Calculated properties

Task: estimate the r²SCAN result for W5RuPt4 [P4/mmm].
Answer: optical reflectivity R at 450 nm 60 %, optical reflectivity R at 550 nm 61 %, optical reflectivity R at 633 nm 60 % and optical reflectivity R at 650 nm 60 %

Task: estimate the r²SCAN result for CrMn2Ru [P4/mmm].
Answer: optical reflectivity R at 450 nm 52 %, optical reflectivity R at 550 nm 50 %, optical reflectivity R at 633 nm 48 % and optical reflectivity R at 650 nm 48 %

Task: estimate the r²SCAN result for Au3Al [Immm].
Answer: optical reflectivity R at 450 nm 57 %, optical reflectivity R at 550 nm 65 %, optical reflectivity R at 633 nm 69 % and optical reflectivity R at 650 nm 70 %

Q: What does r²SCAN give for Zr4Mo3 [P6/mmm]?
A: The optical reflectivity R at 450 nm is 63 %, the optical reflectivity R at 550 nm is 64 %, the optical reflectivity R at 633 nm is 66 % and the optical reflectivity R at 650 nm is 66 %.

Task: estimate the r²SCAN result for La3Rh2PtIn3 [P-62m].
Answer: optical reflectivity R at 450 nm 50 %, optical reflectivity R at 550 nm 52 %, optical reflectivity R at 633 nm 51 % and optical reflectivity R at 650 nm 50 %

Task: estimate the r²SCAN result for Y6CuZn5 [Immm].
Answer: optical reflectivity R at 450 nm 47 %, optical reflectivity R at 550 nm 47 %, optical reflectivity R at 633 nm 48 % and optical reflectivity R at 650 nm 48 %

Task: estimate the r²SCAN result for BaCa3Zn4 [P4/mmm].
Answer: optical reflectivity R at 450 nm 57 %, optical reflectivity R at 550 nm 63 %, optical reflectivity R at 633 nm 57 % and optical reflectivity R at 650 nm 57 %

Q: What does r²SCAN give for SbP5 [P21/m]?
A: The optical reflectivity R at 450 nm is 48 %, the optical reflectivity R at 550 nm is 49 %, the optical reflectivity R at 633 nm is 50 % and the optical reflectivity R at 650 nm is 49 %.

Task: estimate the r²SCAN result for CaPd4AuSn2 [R-3m].
Answer: optical reflectivity R at 450 nm 39 %, optical reflectivity R at 550 nm 42 %, optical reflectivity R at 633 nm 48 % and optical reflectivity R at 650 nm 51 %

Q: What does r²SCAN give for MgPd2Al2 [P4/mbm]?
A: The optical reflectivity R at 450 nm is 59 %, the optical reflectivity R at 550 nm is 60 %, the optical reflectivity R at 633 nm is 56 % and the optical reflectivity R at 650 nm is 56 %.

Q: What does r²SCAN give for ScHfNi2 [Fm-3m]?
A: The optical reflectivity R at 450 nm is 41 %, the optical reflectivity R at 550 nm is 39 %, the optical reflectivity R at 633 nm is 35 % and the optical reflectivity R at 650 nm is 35 %.

Q: What does r²SCAN give for YRuRhB2 [I-4m2]?
A: The optical reflectivity R at 450 nm is 41 %, the optical reflectivity R at 550 nm is 42 %, the optical reflectivity R at 633 nm is 42 % and the optical reflectivity R at 650 nm is 42 %.

Q: What does r²SCAN give for Au5InSb [P4/mmm]?
A: The optical reflectivity R at 450 nm is 68 %, the optical reflectivity R at 550 nm is 76 %, the optical reflectivity R at 633 nm is 79 % and the optical reflectivity R at 650 nm is 79 %.

Task: estimate the r²SCAN result for Ba6Mg5In [Immm].
Answer: optical reflectivity R at 450 nm 50 %, optical reflectivity R at 550 nm 57 %, optical reflectivity R at 633 nm 54 % and optical reflectivity R at 650 nm 52 %

Q: What does r²SCAN give for Y3RhPt2ZnSn2 [Amm2]?
A: The optical reflectivity R at 450 nm is 48 %, the optical reflectivity R at 550 nm is 47 %, the optical reflectivity R at 633 nm is 46 % and the optical reflectivity R at 650 nm is 45 %.

Q: What does r²SCAN give for Ca2Cu4GaSi3 [P-4m2]?
A: The optical reflectivity R at 450 nm is 39 %, the optical reflectivity R at 550 nm is 57 %, the optical reflectivity R at 633 nm is 58 % and the optical reflectivity R at 650 nm is 59 %.

Q: What does r²SCAN give for Ca3PdAu8 [R3m]?
A: The optical reflectivity R at 450 nm is 57 %, the optical reflectivity R at 550 nm is 56 %, the optical reflectivity R at 633 nm is 61 % and the optical reflectivity R at 650 nm is 64 %.

Task: estimate the r²SCAN result for CaAgSn2 [Cmcm].
Answer: optical reflectivity R at 450 nm 51 %, optical reflectivity R at 550 nm 47 %, optical reflectivity R at 633 nm 50 % and optical reflectivity R at 650 nm 51 %

Task: estimate the r²SCAN result for Ti3TaN [Pm-3m].
Answer: optical reflectivity R at 450 nm 52 %, optical reflectivity R at 550 nm 54 %, optical reflectivity R at 633 nm 56 % and optical reflectivity R at 650 nm 57 %

Q: What does r²SCAN give for Ag5GaAl2 [Immm]?
A: The optical reflectivity R at 450 nm is 78 %, the optical reflectivity R at 550 nm is 79 %, the optical reflectivity R at 633 nm is 77 % and the optical reflectivity R at 650 nm is 78 %.

Q: What does r²SCAN give for CaIrZn [C2/m]?
A: The optical reflectivity R at 450 nm is 51 %, the optical reflectivity R at 550 nm is 52 %, the optical reflectivity R at 633 nm is 50 % and the optical reflectivity R at 650 nm is 50 %.

Q: What does r²SCAN give for Mo3Al2Si4 [C2]?
A: The optical reflectivity R at 450 nm is 47 %, the optical reflectivity R at 550 nm is 46 %, the optical reflectivity R at 633 nm is 46 % and the optical reflectivity R at 650 nm is 46 %.

Q: What does r²SCAN give for Mg4Sn2Bi [P21/m]?
A: The optical reflectivity R at 450 nm is 65 %, the optical reflectivity R at 550 nm is 65 %, the optical reflectivity R at 633 nm is 66 % and the optical reflectivity R at 650 nm is 66 %.

Q: What does r²SCAN give for Zr3Ru2Pt [P4/mmm]?
A: The optical reflectivity R at 450 nm is 46 %, the optical reflectivity R at 550 nm is 47 %, the optical reflectivity R at 633 nm is 50 % and the optical reflectivity R at 650 nm is 52 %.